{"compound": "InAl3Sb3As", "space_group": "R3m", "method": "GGA-PBEsol", "volume per atom [Å³/atom]": 29}